Calculated properties

B3LYP-D4/C-PCM gives the first transition state for Si–N bond cleavage in Si(CH3)(NH2)2-NHSiH3 (SiCN cluster model) by HF in water (3 further explicit waters, etchant at 1 mol/L, associative path; at this point: Si-O forms) a Si-N bond distance (bond to the leaving group) of 1.716 Å, an imag. freq. (abs. value) of 92 cm-1, a bond-forming Si–O distance of 2.416 Å and an attack angle relative to the bond to the leaving group of 88 °.
ωB97X-D3(BJ) gives the transition state of the gas-phase reaction Si(CH3)2(N(CH3)2)2 + Si(OH)(OSiH3)3 → Si(OH)(CH3)2(N(CH3)2) + Si(OSiH3)3(N(CH3)2) (singlet path; second reactant: a molecular model of a lone silanol; surface modeled: silica) a r(Si–N) for the bond being formed of 1.85 Å and a forming-bond Si-N Mayer BO of 0.80.